Calculated properties

At the HSE06 on r2SCAN geometries level, an O atom (bonded to 2 In and 1 Zn; 3.36 Å from the defect) at an O vacancy holding one H (charge +1; as H on metal; the missing O was bonded to 2 In and 1 Ga; nearest metals Ga at 1.7 Å, In at 2.1 Å, Zn at 3.3 Å, In at 3.4 Å and In at 3.6 Å) in a-InGaZnO4 at a low density of 4.75 g/cm³ (remark: such values missed their lab check; a learned potential made the glass; includes a lasting rearrangement of the glass) shows a quadrupole coupling C_Q of ¹⁷O of -4.98 MHz.